## bare W(110) slab, Si2Cl6 adsorbed on a full inhibitor layer of butanethiol (bound by BuSH → C4H9* + S* + ½ H2; 2.7 per nm²), less one molecule per cell,, in-plane cell area 1.48 nm²
r2SCAN+rVV10 results
remark: not checked against measurements
molecular adsorption energy (negative if bound): -0.71 eV

## SiOCH, modeled as methylated amorphous SiO₂ with 2.8 Si-CH₃ and 1.4 OH per nm², tricarbonyl(trimethylenemethane)ruthenium adsorbed on a full inhibitor layer of butylphosphonic acid (bound by BuPO3H2 + OH* → PC4H10O3* + H2O; 0.7 per nm²), in-plane cell area 1.45 nm²
optB88-vdW//r2SCAN+rVV10 results
remark: not checked against measurements; one patch of a glass that a learned potential made; the slab may have a lower form
molecular adsorption energy (negative if bound): -0.78 eV

## amorphous HfO2 with 6.7 F per nm², aniline adsorbed, 1.19 nm² cell
r2SCAN+rVV10 results
remark: not checked against measurements; includes a rearrangement of the surface; one patch of a glass that a learned potential made; the slab has a lower form
molecular adsorption energy (negative if bound): -1.55 eV

## amorphous Si₃N₄ with 4.3×10¹⁴ cm⁻² NH₂ and 4.3×10¹⁴ cm⁻² NH, tetrakis(dimethylamido)titanium adsorbed on a full inhibitor layer of acetic acid (bound by AcOH + NH2* → C2H3O2* + NH3; 4.3 per nm²), less one molecule per cell,, in-plane cell area 1.16 nm²
r2SCAN+rVV10 results
remark: not checked against measurements; one patch of a glass that a learned potential made; the slab has a lower form
molecular adsorption energy (negative if bound): -0.88 eV

## TiN(100) (clean surface), tricarbonyl(2,3-dimethylbutadiene)ruthenium adsorbed on a full inhibitor layer of butanethiol (bound by BuSH → C4H9S* + ½ H2; 5.6 per nm²), less one molecule per cell,, in-plane cell area 1.78 nm²
r2SCAN+rVV10 results
remark: not checked against measurements; its electronic state is in doubt; the reference layer relaxed to a lower form
molecular adsorption energy (negative if bound): -0.49 eV

## bare Cu(111) slab, tricarbonyl(trimethylenemethane)ruthenium adsorbed on a full inhibitor layer of 1-hexyne (bound by BuCCH → C6H9* + ½ H2; 6.1 per nm²), in-plane cell area 1.48 nm²
optB88-vdW//r2SCAN+rVV10 results
remark: not checked against measurements
molecular adsorption energy (negative if bound): -0.38 eV

## amorphous Al₂O₃ with 7.2 OH/nm², MoO2Cl2 adsorbed on a full inhibitor layer of (dimethylamino)trimethylsilane (bound by SiMe3(NMe2) + H* → SiC3H9* + C2H7N; 2.7 per nm²), in-plane cell area 1.11 nm²
optB88-vdW//r2SCAN+rVV10 results
remark: not checked against measurements; one patch of a glass that a learned potential made; the slab has a lower form
molecular adsorption energy (negative if bound): -0.78 eV

## bare Mo(110), MoO2Cl2 adsorbed on a full inhibitor layer of CF3COOH (bound by CF3COOH → C2OF3* + O* + ½ H2; 3.9 per nm²), 1.54 nm² cell
r2SCAN+rVV10 results
remark: not checked against measurements
molecular adsorption energy (negative if bound): -1.93 eV

## bare Ru(0001), tricarbonyl(trimethylenemethane)ruthenium adsorbed on a full inhibitor layer of trimethylamine (bound by NMe3 → C3H8N* + ½ H2; 3.2 per nm²), less one molecule per cell,, 1.57 nm² cell
r2SCAN+rVV10 results
remark: not checked against measurements; it binds more strongly between the inhibitors
molecular adsorption energy (negative if bound): -0.82 eV

## amorphous Ta₂O₅ with 4.7 OH/nm², H2O adsorbed on a full inhibitor layer of butanethiol (bound by BuSH + OH* → C4H9S* + H2O; 3.1 per nm²), in-plane cell area 1.27 nm²
r2SCAN+rVV10 results
remark: this method missed its lab check on layers' densities and losses; one patch of a glass that a learned potential made; the slab has a lower form
molecular adsorption energy (negative if bound): -0.92 eV

## clean TiSi₂(001) with the C54 structure, MoCl5 adsorbed on a full inhibitor layer of pyridine (bound by pyridine → C5H4N* + H*; 3.8 per nm²), in-plane cell area 1.57 nm²
optB88-vdW//r2SCAN+rVV10 results
remark: not checked against measurements; the slab has a lower form
molecular adsorption energy (negative if bound): -2.57 eV

## disordered RuO2 layer on Ru(0001), with 3.8 OH per nm² (a model of ruthenium's native oxide), (dimethylamino)trimethylsilane adsorbed, 1.57 nm² cell
r2SCAN+rVV10 results
remark: not checked against measurements; includes a change of the surface's moments; includes a rearrangement of the surface; one patch of a glass that a learned potential made
molecular adsorption energy (negative if bound): -1.60 eV

## hydroxylated m-ZrO₂(1̄11) with 4.5 bridging OH/nm², (dimethylamino)trimethylsilane adsorbed, in-plane cell area 1.33 nm²
rev-vdW-DF2//r2SCAN+rVV10 results
remark: not checked against measurements; includes a rearrangement of the surface
molecular adsorption energy (negative if bound): -0.92 eV

## Si(100)-(2×1) with H-Si-Si-H surface dimers (one H per dimer atom), tetrakis(dimethylamido)hafnium adsorbed on a full inhibitor layer of butylphosphonic acid (bound by BuPO3H2 + H* → PC4H10O3* + H2; 5.1 per nm²), less one molecule per cell,, in-plane cell area 1.18 nm²
r2SCAN+rVV10 results
remark: not checked against measurements
molecular adsorption energy (negative if bound): -0.68 eV